{"formula": "gaseous CdI2", "case": "name: cadmium diiodide", "xc": "ωB97X-D3(BJ)", "Cd Hirshfeld charge [e]": 0.48, "Hirshfeld charge on each I atom [e]": -0.24}
{"formula": "gaseous CdF2", "case": "name: cadmium difluoride", "xc": "ωB97X-D3(BJ)", "Cd Hirshfeld charge [e]": 0.78, "Hirshfeld charge on each F atom [e]": -0.39}
{"formula": "gaseous CdF2⁺", "case": "doublet, cation of: cadmium difluoride", "xc": "ωB97X-D3(BJ)", "Cd Hirshfeld charge [e]": 1.08, "least positive Hirshfeld partial charge among the fluorine atoms [e]": -0.28, "maximum F partial atomic charge (Hirshfeld) [e]": 0.20, "Hirshfeld spin density on Cd": 0.01, "lowest Hirshfeld spin population among the fluorine atoms": 0.00, "maximum Hirshfeld atomic spin population for F": 0.99}
{"formula": "gaseous CdH", "case": "name: cadmium monohydride", "xc": "ωB97X-D3(BJ)", "Cd Hirshfeld charge [e]": 0.16, "H Hirshfeld charge [e]": -0.16, "Hirshfeld spin density on Cd": 0.76, "Hirshfeld spin density on H": 0.24}